With r2SCAN meta-GGA, we obtain for RhGeO4 [Cmmm] (+2% uniaxial strain along [010], other dimensions held) a min. optical phonon freq. at Γ (imag. as negative) of 145.5 cm^-1.
Calculations on gold indium antimonide (AuInSb₂) [P4/mmm] with PET-OMat-S (machine-learned potential) yield a min. optical phonon freq. at Γ (imag. as negative) of 15.13 cm^-1.
Calculations on the Mo-Pt compound MoPt₂ [Immm] (uniaxially strained by -1% along [010]) with HSE06 hybrid DFT yield a min. optical phonon freq. at Γ (imag. as negative) of 115.1 cm^-1.
Calculations on ZrNbW2N2 [Amm2] with DFT (PBEsol) yield a min. optical phonon freq. at Γ (imag. as negative) of -36.84 cm^-1.
With PET-OMat-S (machine-learned potential), we obtain for the Rh-Ir compound Rh₃Ir [Pm-3m] a min. optical phonon freq. at Γ (imag. as negative) of 147.2 cm^-1.
With MACE-MPA-0 (machine-learned potential), we obtain for tantalum monoboride (TaB) [Cmcm] (+1.6% (001) biaxial strain, out-of-plane dimension fixed) a min. optical phonon freq. at Γ (imag. as negative) of 149.0 cm^-1.
Calculations on Sr₂Au₄ZnAgAl₄ [C2/m] (pressure: 2 GPa) with r2SCAN meta-GGA yield a min. optical phonon freq. at Γ (imag. as negative) of 46.81 cm^-1.
With PET-OMat-S (machine-learned potential), we obtain for gold copper chloride (Au₃CuCl₄) [I-42m] (same cell size and shape as Ag₃CuCl₄) a min. optical phonon freq. at Γ (imag. as negative) of -74.82 cm^-1.